First-principles data

When a H interstitial in GaSb (in the q = +1 charge state) is calculated with r2SCAN (remark: such values missed their lab check, which had only other elements; one k-point can split like atoms by about 0.3 eV), the initial-state Sb 3d core-level binding energy shift relative to the pristine crystal for an atom 1.8 Å from the defect center is 0.77 eV, the initial-state Ga 2p core-level binding energy shift relative to the pristine crystal for an atom 1.8 Å from the defect center is 0.51 eV, the initial-state Sb 3d core-level shift (CLS) in binding energy vs. pristine bulk, mean over 3 atoms 3.4 Å from the defect centre is 0.27 eV, the initial-state Ga 2p core-level shift (CLS) in binding energy vs. pristine bulk, mean over 3 atoms 3.5 Å from the defect centre is 0.25 eV, the initial-state Sb 3d core-level shift (CLS) in binding energy vs. pristine bulk, mean over 3 atoms 4.5 Å from the defect centre is 0.21 eV and the initial-state Ga 2p core-level shift (CLS) in binding energy vs. pristine bulk, mean over 3 atoms 4.5 Å from the defect centre is 0.22 eV.